Calculated properties

InPt$_2$ScSr (I$\bar{4}$m2) was studied in HSE06, where its density of states within about 0.4 eV of the Fermi level equals 0.485 states/eV per atom.
Within HSE06, VTa$_2$C$_2$ (R$\bar{3}$m) is found to have a density of states within about 0.2 eV of the Fermi level of 0.272 states/eV per atom.
The neutral V$_{\mathrm{Si}}$ defect (site 1 of 2) in Pd$_3$NaSi$_2$ (Imm2) (36-site supercell, all Δμ = 0 relative to the elemental phases) was studied in HSE06 (remark: doubtful: it includes the strain energy of another functional's geometry), where its defect formation energy equals 2.15 eV.
Within WC, TaAgSrS$_4$ (100) (P2$_1$/m) (11.8 Å thick film) is found to have an electron affinity of 4.13 eV.
The Pd$_{\mathrm{Rh}}$ defect (site 1 of 2) in Al$_2$Rh (P$\bar{6}$2m) (with 5.56% palladium) was studied in HISS, where its density of states within about 0.4 eV of the Fermi level equals 0.210 states/eV per atom.
Ta substituting for Mg (4-fold site) in Mg2SiO4 (Cmc21) (1 in 12) was studied in r2SCAN, where its net spin moment of the cell equals 1 μB and its largest spin moment on one atom equals 0.553 μB.
Within HSE06+D3(BJ), the Te$_{\mathrm{Se}}$ defect (site 2 of 2) in selenium monosulfide (SeS) (P2$_1$2$_1$2$_1$) (1-in-16 replacement) is found to have a calculated widest gap near the Fermi level of 2.031 eV and a calculated gap between filled and empty levels of 2.031 eV.
Within SCAN, TaO2I (Cmcm) is found to have a calculated smallest direct gap of 1.280 eV.
Ni$_2$SrSi (100) (Pmmn) (7.9 Å thick film) was studied in LDA, where its work function equals 3.51 eV.
Within r2SCAN, Ag$_2$Te$_2$Se (100) (C2/m) (3.5 Å thick film) is found to have a surface energy of 0.30 J/m².
Within r2SCAN, the neutral Vac$_{\mathrm{Ru}}$ defect in ZnRu$_2$V (Fm$\bar{3}$m) (supercell size: 32 atoms) is found to have a mean outward shift of the defect site's first shell of neighbours of -0.069 Å and a largest shift of a host atom of 0.164 Å.
The Zn$_{\mathrm{Pd}}$ defect (4-fold site) in Sn$_4$IrPd$_3$La$_2$ (C222) (1-in-9 replacement) was studied in PBEsol, where its substitution energy equals 0.91 eV.